{"formula": "interstitial H in amorphous InGaZnO4 of low density (4.75 g/cm³)", "case": "168-atom sample no. 1, Fermi level at the conduction band minimum, against ½H2", "xc": "r2SCAN", "remark": "a learned potential made the glass; not checked against measurements", "formation energy at the most stable site (charge +1) [eV]": -0.84, "formation energy at the most stable site (charge -1, counting only the hydride at -1) [eV]": 0.31}